Calculated properties

We ran MACE-MPA-0 (machine-learned potential) on MgY4Se7 (space group Cm) and found that its lowest zone-centre optic mode frequency (negative when imaginary) is 42.29 1/cm.
We ran r2SCAN on NbW4Mo (space group C2/m) (+1.5% uniaxial strain along [010]) and found that its lowest zone-centre optic mode frequency (negative when imaginary) is 151.8 1/cm.
We ran PBEsol on SnSi4Ge2C (space group Pm) (-1% biaxial strain in the (001) plane) and found that its lowest zone-centre optic mode frequency (negative when imaginary) is 50.36 1/cm.
We ran PBEsol on chalcopyrite AgAlSe2 (space group I-42d) (at 1 GPa) and found that its lowest zone-centre optic mode frequency (negative when imaginary) is 20.14 1/cm.
When ordered Mg0.5Zn0.5S (space group Pmc2_1) is calculated with r2SCAN, the lowest zone-centre optic mode frequency (negative when imaginary) is 67.56 1/cm, the average high-frequency dielectric constant is 4.498 and the polarization-averaged long-wavelength refractive index is 2.121.
We ran PET-OMat-S (machine-learned potential) on Ba2PBr (space group R-3m) and found that its lowest zone-centre optic mode frequency (negative when imaginary) is 56.75 1/cm, its κl,avg (300 K) is 1.538 W/m·K, its lattice thermal conductivity perpendicular to the c axis at 300 K is 1.921 W/m·K, its lattice thermal conductivity in the c direction at 300 K is 0.770 W/m·K and its average κL at 300 K (isotopically pure) is 1.544 W/m·K.
When RhCoP (space group F-43m) is calculated with r2SCAN, the lowest zone-centre optic mode frequency (negative when imaginary) is 271.9 1/cm.
We ran r2SCAN on CsIrSe2 (space group R3m) and found that its lowest zone-centre optic mode frequency (negative when imaginary) is 60.36 1/cm, its κl,avg (300 K) is 7.324 W/m·K, its lattice thermal conductivity perpendicular to the c axis at 300 K is 9.830 W/m·K, its lattice thermal conductivity in the c direction at 300 K is 2.314 W/m·K and its average κL at 300 K (isotopically pure) is 7.509 W/m·K.
When ordered CuGa0.5Al0.5Se2 (space group I-4) is calculated with PET-OMAD-S (machine-learned potential), the lowest zone-centre optic mode frequency (negative when imaginary) is 58.98 1/cm.
We ran r2SCAN on ordered HgSe0.5Te0.5 (space group P3m1) (+1.5% uniaxial strain along [1-100]) and found that its lowest zone-centre optic mode frequency (negative when imaginary) is 15.85 1/cm.
When ScInF4 (space group C2/c) is calculated with r2SCAN, the lowest zone-centre optic mode frequency (negative when imaginary) is 34.96 1/cm, the average high-frequency dielectric constant is 3.188 and the polarization-averaged long-wavelength refractive index is 1.785.
We ran HSE06 on Hf5Hg (space group P4/mmm) and found that its lowest zone-centre optic mode frequency (negative when imaginary) is 62.12 1/cm.
When BrCl (space group Cmcm) (+0.5% biaxial strain in the (100) plane) is calculated with PBEsol+D4 (remark: doubtful: it relaxed to a cell whose proportions differ from the given one's by over 8%), the lowest zone-centre optic mode frequency (negative when imaginary) is 45.25 1/cm.
We ran MACE-MPA-0 (machine-learned potential) on Zr6AuAg (space group Pm-3) and found that its lowest zone-centre optic mode frequency (negative when imaginary) is 81.78 1/cm.
We ran optB88-vdW on Sn3Te2Se (space group R32) and found that its lowest zone-centre optic mode frequency (negative when imaginary) is -96.82 1/cm.
We ran HSE06 on ordered YP0.75Sb0.25 (space group Cmmm) (on the lattice of Y4As3Sb) and found that its lowest zone-centre optic mode frequency (negative when imaginary) is 85.76 1/cm.
We ran HSE06 on Mg2ZnS3 (space group Cc) (on the lattice of Mg2ZnSe3) and found that its lowest zone-centre optic mode frequency (negative when imaginary) is 87.12 1/cm.
When ZrS2 (space group R-3m) is calculated with r2SCAN+rVV10, the lowest zone-centre optic mode frequency (negative when imaginary) is 160.0 1/cm.
When Li7TaO6 (space group R3) (-2.25% biaxial strain in the (11-20) plane, other dimensions held) is calculated with r2SCAN, the lowest zone-centre optic mode frequency (negative when imaginary) is 192.3 1/cm, the average high-frequency dielectric constant is 3.252 and the polarization-averaged long-wavelength refractive index is 1.803.
When Fe3CoMn2 (space group P4/mmm) (at 5 GPa) is calculated with MEAM (force field), the lowest zone-centre optic mode frequency (negative when imaginary) is 78.11 1/cm.
When Ge2S3 (space group R-3) (-2% uniaxial strain along [0001]) is calculated with r2SCAN+rVV10, the lowest zone-centre optic mode frequency (negative when imaginary) is 90.60 1/cm.
We ran PET-OMat-S (machine-learned potential) on delafossite PdCoO2 (space group R-3m) (-1.6% biaxial strain in the (10-10) plane) and found that its lowest zone-centre optic mode frequency (negative when imaginary) is 155.7 1/cm.
When PbGe4S2Se3 (space group R3m) is calculated with r2SCAN, the lowest zone-centre optic mode frequency (negative when imaginary) is 31.61 1/cm.
When BiTeF (space group P3m1) (+1.6% uniaxial strain along [11-20], other dimensions held) is calculated with rVV10, the lowest zone-centre optic mode frequency (negative when imaginary) is 67.69 1/cm.